We ran HSE06 hybrid DFT on an O vacancy near the interface of amorphous SiO2 on amorphous InGaZnO4 (model 2) (4.2 Å into the amorphous InGaZnO4 from interface 1, at a site bonded to 3 Ga) (remark: one site in one model; shallow levels aren't counted; includes a wider rearrangement of the stack; a lower structure may be missing) and found that its charge state stable throughout the band gap of amorphous InGaZnO4 is 2 e.
We ran HISS on an O vacancy with added F near the interface of amorphous Al2O3 on amorphous InGaZnO4 (2.5 Å into the amorphous InGaZnO4 from interface 2) (remark: one site in one model; shallow levels aren't counted) and found that its charge state stable throughout the band gap of amorphous InGaZnO4 is 1 e.